Computed values

At the AK13 level, C₆H₆N₂O₂Te [P1̄, triclinic] ((001)-plane biaxial strain: +2%) shows an effective mass of electrons of 2.82 m0.